At the DFT (r2SCAN) level, LuPtGe (Pnma) shows a density ρ of 13.24 g/cm³, an E_compound − E_competing phases of -81 meV atom⁻¹, a cohesive energy E_c of 5.81 eV/atom and a total density of states (TDOS) at E_F of 0.34 per eV per atom.
At the DFT (r2SCAN) level, Sc3Sn (Pm-3m) shows a density ρ of 4.57 g/cm³, an E_compound − E_competing phases of 7 meV atom⁻¹, a cohesive energy E_c of 4.34 eV/atom and a total density of states (TDOS) at E_F of 0.63 per eV per atom.
According to DFT (r2SCAN), LaAuGa (P6_3/mmc) (no spin) has a density ρ of 9.52 g/cm³, a cohesive energy E_c of 4.28 eV/atom and a total density of states (TDOS) at E_F of 0.395 per eV per atom.
According to DFT (r2SCAN), Mg2(PO4)Cl (Pna2_1) has a density ρ of 2.85 g/cm³, an E_compound − E_competing phases of 3 meV atom⁻¹ and a cohesive energy E_c of 5.16 eV/atom.
According to DFT (r2SCAN), BaHI (P4/nmm) has a density ρ of 5.01 g/cm³, an E_compound − E_competing phases of -45 meV atom⁻¹ and a cohesive energy E_c of 3.32 eV/atom. In experiments on it, the density is 4.8 g/cm³ (PbClF type, 298 K).
At the optB86b-vdW level, AgCO3 (C2/m) shows a density ρ of 4.42 g/cm³ and an E_compound − E_competing phases of 84 meV atom⁻¹.
At the DFT-PBE level, Cs2AuNbSe4 (Fddd) shows a density ρ of 4.90 g/cm³, an E_compound − E_competing phases of -24 meV atom⁻¹ and a cohesive energy E_c of 3.70 eV/atom.
At the r2SCAN+rVV10 level, CsMn4AsSe3 (Amm2) shows a density ρ of 4.22 g/cm³, an E_compound − E_competing phases of 35 meV atom⁻¹ and a cohesive energy E_c of 3.77 eV/atom.
At the DFT (r2SCAN) level, AgZn2AlTe4 (I-42m) shows a density ρ of 5.43 g/cm³, an E_compound − E_competing phases of 5 meV atom⁻¹ and a cohesive energy E_c of 2.81 eV/atom.
At the r2SCAN+rVV10 level, CsSbO2 (C2/c) shows a density ρ of 5.16 g/cm³ and a cohesive energy E_c of 4.00 eV/atom.
At the r2SCAN+rVV10 level, Cs2RbMnCl6 (P2_1/c) shows a density ρ of 3.25 g/cm³, an E_compound − E_competing phases of 32 meV atom⁻¹ and a cohesive energy E_c of 3.37 eV/atom.
At the r2SCAN+rVV10 level, β-silver molybdate shows a density ρ of 6.32 g/cm³, an E_compound − E_competing phases of -17 meV atom⁻¹ and a cohesive energy E_c of 4.72 eV/atom. In experiments on it, the density is 6.18 g/cm³ (cubic, 298 K).
At the DFT (r2SCAN) level, rock-salt lanthanum antimonide (no spin) shows a density ρ of 6.12 g/cm³, a cohesive energy E_c of 4.77 eV/atom and a total density of states (TDOS) at E_F of 0.06 per eV per atom. In experiments on LaSb (Fm-3m), the cohesive energy is 913 kJ/mol (heats of formation).
According to DFT (r2SCAN), KCuF4 (C2/m) has a density ρ of 3.02 g/cm³ and a cohesive energy E_c of 3.51 eV/atom.
At the DFT (r2SCAN) level, cubic VFeSb shows a density ρ of 7.56 g/cm³, a cohesive energy E_c of 4.09 eV/atom and a total density of states (TDOS) at E_F of 0.22 per eV per atom.
According to DFT (r2SCAN), RuBe3 (Pm-3m) has a density ρ of 5.63 g/cm³, a cohesive energy E_c of 4.71 eV/atom and a total density of states (TDOS) at E_F of 0.46 per eV per atom.
At the DFT-PBE level, Cr6GeSe (Pm-3) shows a density ρ of 8.00 g/cm³, an E_compound − E_competing phases of 221 meV atom⁻¹, a cohesive energy E_c of 3.83 eV/atom and a total density of states (TDOS) at E_F of 0.82 per eV per atom.
According to DFT (r2SCAN), Tl3OsO5 (Pmma) has a density ρ of 8.44 g/cm³, an E_compound − E_competing phases of -32 meV atom⁻¹ and a cohesive energy E_c of 4.15 eV/atom.
At the r2SCAN+rVV10 level, MgZr2Br6 (P-3m1) shows a density ρ of 5.02 g/cm³, an E_compound − E_competing phases of 14 meV atom⁻¹ and a cohesive energy E_c of 4.08 eV/atom.
At the DFT (r2SCAN) level, LaMg2Cu (Cmcm) shows a density ρ of 4.45 g/cm³, an E_compound − E_competing phases of -7 meV atom⁻¹, a cohesive energy E_c of 2.98 eV/atom and a total density of states (TDOS) at E_F of 0.52 per eV per atom.
According to DFT (r2SCAN), RbZnInP2 (C2/m) has a density ρ of 4.31 g/cm³ and a cohesive energy E_c of 2.76 eV/atom.
According to r2SCAN+U, FeAl(PO4)2 (P1) has a density ρ of 2.71 g/cm³.
According to DFT (r2SCAN), iron ditelluride (Pa-3) has a density ρ of 6.97 g/cm³, an E_compound − E_competing phases of 47 meV atom⁻¹, a cohesive energy E_c of 3.11 eV/atom and a total density of states (TDOS) at E_F of 0.46 per eV per atom. When FeTe2 (Pnnm) is measured, the density is 8.094 g/cm³ (300 K) and the cohesive energy is 3.02 eV per atom (atomization enthalpy at 298 K, from formation enthalpy).
At the r2SCAN+rVV10 level, Mg3TeS2 (Imm2) shows a density ρ of 2.86 g/cm³, an E_compound − E_competing phases of 68 meV atom⁻¹ and a cohesive energy E_c of 3.75 eV/atom.